Task: estimate the vdW-DF2 result for Ge5S2Se3 in I4/mmm.
Answer: atomic volume 24.9 Å3/atom

Q: What does PET-OMat-S (machine-learned potential) give for Ca3BSbO3 in P63/mmc?
A: The atomic volume is 18.7 Å3/atom.

Q: What does r²SCAN give for the Ti-Nb-In compound Ti2NbIn in Fm-3m?
A: The electron-phonon mass enhancement parameter λ is 0.402 and the average distance an electron travels between collisions at 300 K is 4.138 nm.

Q: What does PET-OMat-S (machine-learned potential) give for Ta2ZrWC3 in R3m?
A: The atomic volume is 12.6 Å3/atom.

Task: estimate the HSE06 result for SrLuCuSe2S in Cmc21.
Answer: calculated band gap 2.07 eV

Q: What does PBEsol+D3 give for BaSrAlGa3O8 in P3 (remark: doubtful: it includes the strain energy of another functional's geometry)?
A: The formation energy from the elements is -2.56 eV per atom.

Q: What does r²SCAN give for Ag3In2GaO6 in C2/m?
A: The formation energy from the elements is -1.29 eV per atom.

Task: estimate the PET-OMat-S (machine-learned potential) result for BaCuSiGe2 in I4mm.
Answer: formation energy from the elements -0.31 eV per atom

Task: estimate the PBEsol result for MoPt3 in P63/mmc.
Answer: density of electronic states g(E) within roughly 0.4 eV on either side of the Fermi level 0.813 states/eV per atom and ω_max(Γ) of the simulation cell 211.2 cm⁻¹

Q: What does WC give for ZrTaAg in P4/nmm?
A: The density of electronic states g(E) within roughly 0.2 eV on either side of the Fermi level is 0.899 states/eV per atom.

Q: What does PET-MAD-S 1.6+D3(BJ) (machine-learned potential) give for 2H-GaS (remark: without LO-TO splitting)?
A: The maximum zone-center phonon frequency (no LO-TO splitting) is 365 cm⁻¹.
Experiment gives it a highest zone-centre phonon of 360.7 cm⁻¹ (β, 298 K, A1g mode, Raman).

Q: What does r²SCAN give for Sc3W2Se (scandium tungsten selenide) in Immm?
A: The formation energy from the elements is 0.15 eV per atom.

Task: estimate the r²SCAN result for Ti4O (titanium oxide) in Pm-3m.
Answer: density of electronic states g(E) within roughly 0.2 eV on either side of the Fermi level 0.697 states/eV per atom

Q: What does HSE06 give for Cs2LiInCl6 in P-3m1?
A: The length of lattice vector a is 7.434 Å, the c-axis lattice parameter is 6.301 Å, the ρ is 3.306 g/cm³, the mean nearest-neighbour distance is 2.769 Å, the d_min(Cl–first shell) is 2.523 Å and the maximum distance from Cl to its first-shell neighbors is 2.588 Å.

Task: estimate the HSE06 result for Mg2AlGa3O8 in Cm.
Answer: ω_max(Γ) of the simulation cell 755.1 cm⁻¹ and ΔE_mix vs. Cmcm MgAl2O4 and Cmcm MgGa2O4 5.346 meV atom⁻¹

Task: estimate the PBEsol result for BaSrIrGa in R3m.
Answer: formation energy from the elements -0.40 eV per atom

Task: estimate the r²SCAN result for SrBi2In2O7 (strontium bismuth indium oxide) in R32.
Answer: ρ 6.053 g/cm³, mean nearest-neighbour distance 2.092 Å, length of lattice vector a 5.747 Å, c-axis lattice parameter 24.38 Å and mean bond length between the In site and its 4 nearest neighbours 2.048 Å

Q: What does LAK give for CsGaCdBr6 (cesium gallium cadmium bromide) in P312 (remark: doubtful: it includes the strain energy of another functional's geometry)?
A: The formation energy from the elements is -1.36 eV per atom.

Q: What does PBEsol give for CuPSe in Pnma?
A: The density of electronic states g(E) within roughly 0.4 eV on either side of the Fermi level is 0.219 states/eV per atom.

Q: What does PBEsol give for Ta4AlGa3B4 (tantalum aluminum gallium boride) in Cm (remark: doubtful: it relaxed to a cell whose proportions differ from the given one's by over 8%)?
A: The atomic volume is 12.4 Å3/atom.

Q: What does PBEsol+DMFT give for VZn3 in Pm-3m?
A: The largest persistent d-electron local moment in the paramagnet is 0.742 Bohr magnetons, the maximum equal-time d-shell moment is 2.195 Bohr magnetons and the quasi-particle mass in units of the bare band mass is 1.719.

Task: estimate the PET-MAD-S 1.6 (machine-learned potential) result for ScAuS2 (scandium gold sulfide) in R3m.
Answer: min. optical phonon freq. at Γ (imag. as negative) -74.58 cm⁻¹

Task: estimate the sX-LDA result for TlSbF6 in C2/m (-1% equibiaxial strain in (001)).
Answer: calculated lowest direct bandgap 5.032 eV

Task: estimate the HSE06+D3(BJ) result for Au4H4SeS3 in Cm.
Answer: direction-averaged hole mass mh (harmonic mean) 0.348 mₑ, modulus of rigidity (Hill average) 6.33 GPa, Hill-averaged Young's modulus 17.50 GPa, ω_max(Γ) of the simulation cell 2535 cm⁻¹ and Poisson's ratio (Hill) 0.382

Q: What does r²SCAN-L give for D022 VAl3 in I4/mmm (+0.5% equibiaxial strain in (110))?
A: The density of electronic states g(E) within roughly 0.2 eV on either side of the Fermi level is 0.234 states/eV per atom, the mean magnitude of the group velocity on the Fermi surface is 1.984 10⁵ m/s, the ΔE vs. the undeformed cell is 0.568 meV atom⁻¹ and the average in-plane normal stress (+ tensile, − compressive) is 1.681 GPa.

Task: estimate the optB88-vdW result for MgSn5 in P-62m (+0.75% uniaxial strain along [0001]).
Answer: atomic volume 28.9 Å3/atom

Task: estimate the r²SCAN+D3(BJ) result for HfNbSe2Te2 in P-3m1.
Answer: atomic volume 25.8 Å3/atom

Task: estimate the HSE06 result for Zn2SnSiAs4 in I-42m (pressure: 1 GPa).
Answer: min. optical phonon freq. at Γ (imag. as negative) 70.30 cm⁻¹

Task: estimate the AM05 result for NaCdP in F-43m.
Answer: atomic volume 21.5 Å3/atom

Q: What does PBEsol give for the Zr-Zn-Sn compound Zr3Zn2Sn in P4/mmm?
A: The atomic volume is 19.0 Å3/atom.

Q: What does r²SCAN give for ZrNbCSi in P-3m1?
A: The density of electronic states g(E) within roughly 0.2 eV on either side of the Fermi level is 0.380 states/eV per atom.

Q: What does PBEsol give for Ga2Al2As3Sb in Cmm2 (+1% axial strain in the [010] direction)?
A: The atomic volume is 24.3 Å3/atom.